Calculated properties

a-InGaZnO4 obtained at a quenching rate of 3 K ps⁻¹, random atom, defect-free by HSE06 ΔSCF on r²SCAN geometries (remark: not checked against measurements; a learned potential made the glass) → average O 1s binding energy shift of 56 sites with respect to the O average in the defect-free film 0.04 eV, lowest of 56 site-resolved oxygen 1s binding-energy shifts, with the oxygen mean in the defect-free film taken as zero -0.84 eV, maximum ΔEB(O 1s) over 56 sites, referenced to the mean for O in the defect-free film 0.99 eV, 1σ spread of the O 1s core-level binding-energy shift over 56 sites 0.44 eV, O 1s core-level shift (CLS) from the mean O 1s binding energy of the defect-free film, averaged over the 7 sites with 2 Ga and 1 Zn nearest neighbours 0.29 eV, O 1s core-level shift (CLS) from the mean O 1s binding energy of the defect-free film, averaged over the 3 sites with 1 Ga and 2 Zn nearest neighbours -0.33 eV
amorphous SiO2 surface with an OH density of 4.1 nm⁻², reaction O-H* + HfI4 → O-HfI3* + HI at a full inhibitor layer of acetic acid (bound by AcOH + OH* → C2H3O2* + H2O; 3.4 per nm²), 1.45 nm² cell, gas at 10 Pa by transition-state theory on rev-vdW-DF2//r²SCAN+rVV10 (remark: not checked against measurements; a higher saddle may lie on the way; an unconfirmed saddle; one patch of a glass that a learned potential made; the slab has a lower form; with estimated vibrations) → Arrhenius activation energy of the surface reaction starting from the adsorbed state at 250 °C 0.85 eV, log10(k/s⁻¹) from the adsorbed state at 250 °C 4.9, log10 of the reverse rate constant in s⁻¹ at 250 °C 8.5, log10 of the reactive uptake coefficient at 250 °C -1.6